BEEF-vdW predicts that a neutral Ta-on-Co antisite defect (TaCo) in cubic TaRhCoZn (F-43m) (32-atom cell) has a density of states within about 0.4 eV of the Fermi energy of 0.645 states/eV per atom, a spin polarisation of the electronic states near the Fermi level of 7.48 %, a net spin magnetisation per cell of 4.103 μB and a largest local magnetic moment (spin contribution) of 0.723 μB.
PBEsol gives orthorhombic Rb₂AgBr₃Cl (Amm2) a density of states within about 0.4 eV of the Fermi energy of 0.325 states/eV per atom.
r2SCAN gives Lu replacing Zr (LuZr) in rhombohedral Ti₂ZrMoC₄ (R3m) (1 in 4) a density of states within about 0.4 eV of the Fermi energy of 0.244 states/eV per atom.
HSE06 gives monoclinic Ta₄Se₃S₃ (Pm) a density of states within about 0.4 eV of the Fermi energy of 0.307 states/eV per atom.
r2SCAN+D3(BJ)+SOC gives the neutral C self-interstitial (Cᵢ) in orthorhombic YRu₂GeC (Cmcm) (30-atom cell) a density of states within about 0.4 eV of the Fermi energy of 0.458 states/eV per atom.
LDA predicts that I substituting for Se in ScSe (P-6m2) (1 in 18) has a density of states within about 0.4 eV of the Fermi energy of 1.002 states/eV per atom.
r2SCAN predicts that W replacing Ir (WIr) (site 1 of 2) in orthorhombic TaIr (Pmma) (16.7% W) has a density of states within about 0.4 eV of the Fermi energy of 0.681 states/eV per atom.
optB88-vdW gives PtTe (R-3m) a density of states within about 0.4 eV of the Fermi energy of 0.460 states/eV per atom.
r2SCAN predicts that a neutral Ti monovacancy (VTi) (site 4 of 4) in tetragonal Ti₃Ru₂ (P4/mmm) (40-atom cell) has a density of states within about 0.4 eV of the Fermi energy of 0.506 states/eV per atom.
LDA predicts that Sc replacing Al (ScAl) in A15 Mo₃Al (1 in 8) has a density of states within about 0.4 eV of the Fermi energy of 0.477 states/eV per atom.
HSE06 gives rhombohedral ZrTi₄N₂ (R-3m) a density of states within about 0.4 eV of the Fermi energy of 0.682 states/eV per atom.
r2SCAN gives Ge substituting for Ga (12-fold site) in HfIrGa5 (P4/mmm) (5% Ge) a density of states within about 0.4 eV of the Fermi energy of 0.338 states/eV per atom.
r2SCAN gives Fe substituting for Ni in W6PtNi (P4/mmm) (1 in 4) a density of states within about 0.4 eV of the Fermi energy of 0.763 states/eV per atom, a spin polarisation of the electronic states near the Fermi level of -4.63 % and a largest local magnetic moment (spin contribution) of 2.617 μB.
PBEsol gives a neutral Ti vacancy (6-fold site) in Ti10PdSb5 (C2) (32-atom cell) a density of states within about 0.4 eV of the Fermi energy of 1.071 states/eV per atom.
HSE06 predicts that Na replacing Sn (NaSn) in A15 Mo₃Sn (1 in 8) has a density of states within about 0.4 eV of the Fermi energy of 0.448 states/eV per atom.
r2SCAN predicts that rhombohedral Sc₄Ir₃ (R-3m) has a density of states within about 0.4 eV of the Fermi energy of 0.493 states/eV per atom.